Simulation summary

With r²SCAN+U, we obtain for NaMnCl4 [Fdd2] a density of 2.50 g/cm³ and an energy above competing phases of 25 meV/atom.
With DFT (r2SCAN), we obtain for kyawthuite (BiSbO4) [C2/c] a density of 8.31 g/cm³, an energy above competing phases of -73 meV/atom and a cohesive energy of 4.21 eV/atom.
Calculations on CaBe2B2O6 [#1] with DFT (r2SCAN) yield a density of 3.13 g/cm³, an energy above competing phases of 86 meV/atom and a cohesive energy of 6.42 eV/atom.
Calculations on Sr2Fe2O5 [#62] with r²SCAN+U yield a density of 4.98 g/cm³ and an energy above competing phases of -17 meV/atom.
With r²SCAN+rVV10, we obtain for Cs5V2Sb2As2 [C2/m] a density of 4.85 g/cm³, an energy above competing phases of 58 meV/atom and a cohesive energy of 2.89 eV/atom.
Calculations on Nb2CrAu2 [I4/mmm] with DFT (r2SCAN) yield a density of 12.77 g/cm³, a cohesive energy of 4.67 eV/atom and a states at Fermi level of 0.57 per eV per atom.
With DFT (r2SCAN), we obtain for NaCuMnSe2 [#186] a density of 4.71 g/cm³, an energy above competing phases of 16 meV/atom and a cohesive energy of 3.49 eV/atom.
In experiments on AuI (P42/ncm), the density is 8.25 g/cm³ (tetragonal) and the cohesive energy is 501 kJ/mol (heats of formation). With DFT (r2SCAN), we obtain for AuI [#138] a density of 7.77 g/cm³, an energy above competing phases of -31 meV/atom and a cohesive energy of 2.43 eV/atom.